First-principles data

We ran hybrid DFT (HSE06) on TaTi2SiC4 (P3m1) (-2.4% uniaxial strain along [0001]) and found that its calculated band gap is 0.00 eV. When Cs2GeP2 (Ibam) is calculated with r2SCAN+SOC, the calculated band gap is 1.45 eV.